DFT results

1. sodium cadmium orthophosphate [I-4, no. 82], biaxially strained by +1.5% in the (100) plane: r²SCAN (remark: without LO-TO splitting) highest optical phonon frequency at Γ 1015 cm-1